Simulation summary

| formula | space group | measured | method | remark | heat of formation [eV/atom] |
|---|---|---|---|---|---|
| cubic V4FeS8 | No. 216 | - | r²SCAN | - | -1.1 |
| trigonal PdWTe4 | No. 164 | - | SevenNet-0 (machine-learned potential) | doubtful: it includes the strain energy of another functional's geometry | -0.2 |
| hexagonal Ag2InSn | No. 187 | - | r²SCAN | doubtful: it includes the strain energy of another functional's geometry | 0.1 |
| orthorhombic In6P5As | No. 25 | - | PET-OMat-S (machine-learned potential) | - | -0.2 |
| Ga4Te2SeS | P3m1 | - | PBE+D3(BJ) | - | -0.4 |
| YP | P63/mmc | YP (NaCl type, Fm-3m): formation enthalpy = -73.7 kcal/mol | PBEsol | - | -1.4 |
| triclinic Hf2ZrSn3N8 | No. 1 | - | PBE | doubtful: it includes the strain energy of another functional's geometry | -0.6 |
| trigonal PdMoTe4 | No. 164 | - | r²SCAN | doubtful: it includes the strain energy of another functional's geometry | -0.1 |